DFT-PBEsol gives AsCuS2 in P3m1 a lowest optical phonon at the zone centre (negative if imaginary) of 33.18 cm⁻¹.
DFT-PBEsol predicts that MgZnO2 in P-4m2, tetragonal has a lowest optical phonon at the zone centre (negative if imaginary) of 180.5 cm⁻¹.